Calculated properties

Compound, System, Functional, Remark, s-orbital spin population in the atom's PAW sphere [electrons], p contribution to the atom's net spin in its projector augmented-wave (PAW) sphere [electrons]
a-InGaZnO4 cooled at a rate of 270 × 10¹² K/s, "O atom (neighbours In at 2.09 Å (which has 5 O), In at 2.20 Å (6 O), In at 2.36 Å (5 O), In at 2.50 Å (6 O); 3.47 Å from the defect) at an O vacancy holding one H (charge 0; as H on metal; the missing O was bonded to 1 In, 1 Ga and 2 Zn; nearest metals Zn at 1.7 Å, In at 2.1 Å, Ga at 2.3 Å, Zn at 2.4 Å and In at 3.4 Å)", HSE06 on r²SCAN geometries, a learned potential made the glass; it may ionize in a larger cell; this form is never the stable one in HSE06, 0.006, 0.041